DFT results

- H-covered Si(111) with one adatom bound to each topmost Si, etch step (*Si)GeH2(OH) + HF(g) + H2O(g) → *SiH + GeH2F(OH)(g) + H2O(g) (HF breaking the last Ge-Si back bond, with H2O as the proton's relay), 1.15 nm² slab model: HSE06-D3(BJ)//r2SCAN+rVV10 with a ωB97M-V cluster correction (remark: not checked against measurements; the reference surface relaxed to a lower form) total adsorption energy of the two co-adsorbed reactants (negative for exothermic adsorption) -0.90 eV, ΔE (separated reactants → separated products) -0.21 eV, energy of reaction from infinitely separated reactants to surface-bound products prior to desorption -0.74 eV, combined desorption energy of the two volatile products 0.53 eV
- H-covered Ge(111) with one adatom bound to each topmost Ge, etch step (*Ge)2Ge(OH)2 + H2O(g) + H2O(g) → (*Ge)Ge(OH)3 + *GeH + H2O(g) (H2O breaking the Ge-Ge back bond, with a second H2O as the proton's relay; once the site has reacted with 1 H2O), 1.25 nm² slab model: rev-vdW-DF2//r2SCAN+rVV10 (remark: not checked against measurements) total adsorption energy of the two co-adsorbed reactants (negative for exothermic adsorption) -0.96 eV, ΔE (separated reactants → separated products) 0.37 eV, ΔE_rxn (separated reactants → separated products, best site found) 0.30 eV, energy of reaction from infinitely separated reactants to surface-bound products prior to desorption -0.02 eV, desorption energy E_des of the volatile product 0.39 eV
- β-Si3N4(0001) surface with 6.0 NH2 and 6.0 NH groups per nm², etch step (*N)2(*NH)Si(NH2) + HF(g) + H2O(g) → (*N)(*NH)SiF(NH2) + *NH + H2O(g) (HF breaking the Si-N back bond (to *N), with H2O as the proton's relay), A = 1.50 nm² per surface cell: HSE06-D3(BJ)//r2SCAN+rVV10 (remark: not checked against measurements) total adsorption energy of both molecules before reaction, negative if bound -1.37 eV, ΔE_rxn (separated reactants → separated products) 0.73 eV, overall reaction energy at the most favorable site found, separated reactants to separated products -0.21 eV, energy change from the separated reactants to the products as adsorbed, desorption not included 0.19 eV
- α-quartz SiO2(0001) with 9.7 geminal silanols per nm², etch step (*O)2Si(OH)2 + HF(g) + HF(g) → (*O)2SiF(OH) + HF(g) + H2O(g) (HF replacing OH, with a second HF as the proton's relay), 1.44 nm² cell: rev-vdW-DF2//r2SCAN+rVV10 (remark: not checked against measurements) total adsorption energy of both molecules before reaction, negative if bound -1.10 eV
- a-Si2N2O with coverages of 1.7 nm⁻² for NH2, 3.4 nm⁻² for OH and 3.4 nm⁻² for NH, etch step (*N)(*O)2Si(NH2) + HF(g) + NH3(g) → (*N)(*O)SiF(NH2) + *OH + NH3(g) (HF breaking the Si-O back bond, with NH3 as the proton's relay), Si center, neighbors before reaction O (1.63 Å), O (1.64 Å), N (1.71 Å) and N (1.72 Å), scission of the 1.63 Å bond, 1.18 nm² cell: HSE06-D3(BJ)//r2SCAN+rVV10 (remark: not checked against measurements; a proton is already shared or passed in the adsorbed state; one patch of a glass that a learned potential made; one site of one small amorphous model; other bonds change too; the surface is metastable, as it has a lower form) total adsorption energy of the two co-adsorbed reactants (negative for exothermic adsorption) -1.60 eV
- hydroxylated rutile SnO2(110), with 4.7 terminal OH and 4.7 bridging OH per nm², etch step *Sn + *OH + HF(g) + HF(g) → *Sn-F + HF(g) + H2O(g) (HF turning OH into H2O, with a second HF as the proton's relay), 1.29 nm² slab model: RPBE//r2SCAN+rVV10 (remark: not checked against measurements; sensitive to the slab's thickness) total adsorption energy of the two co-adsorbed reactants (negative for exothermic adsorption) -0.63 eV, ΔE (separated reactants → separated products) -0.31 eV, energy of reaction from infinitely separated reactants to surface-bound products prior to desorption -0.83 eV, combined desorption energy of the two volatile products 0.52 eV
- hydroxylated α-Al2O3(1-102), with 4.1 terminal OH and 4.1 bridging OH per nm², etch step *Al + *OH + HCl(g) + H2O(g) → *Al-Cl + H2O(g) + H2O(g) (HCl turning OH into H2O, with H2O as the proton's relay), 1.22 nm² cell: rev-vdW-DF2//r2SCAN+rVV10 (remark: not checked against measurements) total adsorption energy of the two co-adsorbed reactants (negative for exothermic adsorption) -2.32 eV, ΔE_rxn (separated reactants → separated products, best site found) -0.31 eV
- zinc-blende ZnS(110), with one H2S for each top Zn, a third of them split into SH and H, etch step *Zn + *SH + HCl(g) + H2O(g) → *Zn-Cl + H2O(g) + H2S(g) (HCl turning SH into H2S, with H2O as the proton's relay), 1.22 nm² cell: ωB97M-V//r2SCAN+rVV10 (remark: not checked against measurements; the reference surface relaxed to a lower form) total adsorption energy of both molecules before reaction, negative if bound -0.66 eV, ΔE_rxn (separated reactants → separated products) -0.42 eV, overall reaction energy at the most favorable site found, separated reactants to separated products -0.43 eV, energy change from the separated reactants to the products as adsorbed, desorption not included -0.29 eV
- GaN(10-10), with one OH on each top Ga and one H on each top N, etch step *Ga + *NH + HF(g) + H2O(g) → *Ga-F + *NH-H + H2O(g) (HF splitting its H-F bond over Ga and NH, with H2O as the proton's relay), 0.99 nm² cell: RPBE//r2SCAN+rVV10 (remark: not checked against measurements) total adsorption energy of the two co-adsorbed reactants (negative for exothermic adsorption) -0.44 eV